First-principles data

crystal	symmetry	theory	result
B1 K3 N2	P21/c	the study of doping limits (r²SCAN, against HSE06's band edges)	n-type dopability limit below the conduction-band minimum (CBM) 0.57 eV
lanthanum cerate	Fd-3m	the study of doping limits (r²SCAN, against HSE06's band edges)	n-type dopability limit below the conduction-band minimum (CBM) 1.30 eV; p-type pinning energy relative to the VBM 1.19 eV
As6 Be4 Ca3 Zn2	C2/c	the study of doping limits (r²SCAN+rVV10, against HSE06's band edges)	n-type dopability limit below the conduction-band minimum (CBM) 0.18 eV; p-type pinning energy relative to the VBM -1.15 eV
magnesium boron nitride	P4/mmm	the study of doping limits (r²SCAN, against HSE06's band edges)	n-type dopability limit below the conduction-band minimum (CBM) -0.79 eV; p-type pinning energy relative to the VBM 0.09 eV
CuGaCl4	P-42c	the study of doping limits (r²SCAN, against HSE06's band edges)	n-type dopability limit below the conduction-band minimum (CBM) 2.15 eV; p-type pinning energy relative to the VBM -0.11 eV